Calculated properties

Q: What does DFT-PBEsol give for the (11-20) face of Y2SiSe [R-3m] (8.1-Å-thick slab)?
A: The work function is 3.68 eV.

Q: What does DFT (r2SCAN) give for a (001)-oriented film of Ru6V5Mg (approximately 13 Å thick, {110} in cubic notation, with iron replacing the outermost ruthenium) (remark: doubtful)?
A: The work function is 4.63 eV.

Q: What does HISS give for the (110) face of AlAgAu2 [P4/mmm] (4.4-Å-thick slab)?
A: The work function is 4.46 eV.

Q: What does DFT-PBEsol give for the (11-20) face of VTa2O6 [P-31m] (10.3-Å-thick slab)?
A: The work function is 4.36 eV.

Task: estimate the r²SCAN+SOC result for the (10-10) surface of Sc3Pt3CuGe2 [P-62m] (11.4 Å film).
Answer: work function 3.96 eV

Task: estimate the hybrid DFT (HSE06) result for the (100) face of PdBaGeSi2 [I4mm] (4.4-Å-thick slab).
Answer: work function 3.52 eV

Q: What does MS0 give for the (100) face of In3Zr2Sc [Cmmm] (6.6-Å-thick slab)?
A: The work function is 3.82 eV.

Task: estimate the rev-vdW-DF2 result for the (101) face of Nb2TaGe2 [P4/mbm] (9.4-Å-thick slab).
Answer: work function 4.16 eV

Task: estimate the DFT (r2SCAN) result for the (110) face of SnCuAg [F-43m] (4.3-Å-thick slab).
Answer: work function 4.28 eV

Task: estimate the DFT (LDA) result for a (100)-oriented film of MgCaSb2 (~9 Å thick ({100} of the parent tetragonal lattice), outermost Mg replaced by Li).
Answer: work function 3.99 eV

Task: estimate the hybrid DFT (HSE06) result for a (110)-oriented film of In4ScY3 (thickness ≈ 10 Å, Ga substituted for the outermost In).
Answer: work function 3.48 eV

Q: What does DFT-PBEsol give for the (100) face of AgCaSr [I4mm] (9.5-Å-thick slab)?
A: The work function is 3.08 eV.

Q: What does hybrid DFT (HSE06) give for the (101) surface of Ta5W4Pt [P4/mmm] (12.7 Å film)?
A: The work function is 3.89 eV.

Q: What does DFT (r2SCAN) give for the (100) face of SnNiRhLaAs [P4/nmm] (6.4-Å-thick slab) (remark: doubtful: the cell's symmetry or starting geometry may have kept it from a lower structure)?
A: The work function is 3.90 eV.

Q: What does DFT-PBEsol give for the (11-20) surface of CoCu3In6 [P3m1] (6.7 Å film)?
A: The work function is 4.41 eV.

Q: What does hybrid DFT (HSE06) give for a (100) film of ScPd2Cu (about 10 Å thick ({110} on the underlying tetragonal axes))?
A: The work function is 3.75 eV.

Q: What does DFT-PBEsol give for the (100) face of ordered Mn2Ga0.5Al0.5 [Cmmm] (5.8-Å-thick slab) (remark: doubtful)?
A: The work function is 4.77 eV.

Task: estimate the HSE12s result for the (001) face of Ni2Co2Ru [C2/m] (10.6-Å-thick slab) (remark: doubtful).
Answer: work function 3.59 eV

Q: What does vdW-DF3-opt2 give for a (11-20) film of Ba6Pd2Zn (about 8 Å thick (on the ordered crystal's own axes))?
A: The work function is 2.49 eV.

Q: What does HISS give for the (11-20) face of Al2GaNi4Y [R-3m] (10.0-Å-thick slab)?
A: The work function is 4.39 eV.

Task: estimate the r²SCAN+SOC result for the (100) face of BiRhCa [Pnma] (7.3-Å-thick slab).
Answer: work function 3.84 eV

Q: What does DFT-PBEsol give for a (110)-oriented film of AgAuCaSr (thickness ≈ 8 Å, Cu substituted for the outermost Ag)?
A: The work function is 2.69 eV.

Task: estimate the hybrid DFT (HSE06) result for the (001) face of In2IrLa [Cmcm] (4.1-Å-thick slab).
Answer: work function 3.66 eV

Q: What does r²SCAN+SOC give for the (100) face of AlGa3Ca [I4mm] (13.0-Å-thick slab)?
A: The work function is 3.95 eV.